Calculated properties

We ran r2SCAN+rVV10 on a substrate-free film of 6 cation layers cut parallel to (0001) from a wurtzite-type ZnO crystal (P63mc) ((2×2) surface cell of 36 Å², Cl⁻ added to the positive face and H⁺ to the negative face, 3 of each) (remark: not checked against measurements) and found that its polar displacement ratio u_mid/u_bulk (mid-film component along u_bulk) is 115 %, its mid-film cation–anion polar displacement (in-plane magnitude) is 0.000 Å and its polar shift of the cation sublattice against the anion sublattice at the slab center, toward the positive face is 0.716 Å.